{"formula": "AgCu₂FrSe₂", "sg": "C2/m", "xc": "r2SCAN", "minimum first-shell distance around Se [Å]": 2.278, "maximum first-shell Se–neighbour separation r_max [Å]": 2.537}